DFT results

Within PBE, ordered WGe0.2Si1.8 in Fmm2 is found to have a V/N of 13.9 A^3/atom.